DFT results

Calculations on BiLaLi2Se4 [P2/m] with DFT (PBEsol) yield a hole mass (harmonic mean over directions) of 0.323 m_e, a shear modulus (Hill average) of 21.89 GPa, a Young's modulus (Hill average) of 55.66 GPa, a Poisson's ratio (Hill average) of 0.272, a longitudinal speed of sound in a polycrystal of 3.461 km/s and a transverse speed of sound in a polycrystal of 1.938 km/s.
Calculations on Sn2InFe3 [P6/mmm] with PBEsol+SOC (remark: not the ground state) yield a net moment of 0.85 μB per atom.
With BLYP, we obtain for GaAlRh4Si4 [C2/m] (remark: doubtful: it includes the strain energy of another functional's geometry) an energy of formation of -0.41 eV per atom.
Calculations on Al3Rh2 [I4/mmm] with r2SCAN+SOC yield a density of states within about 0.2 eV of the Fermi level of 0.553 states/eV per atom.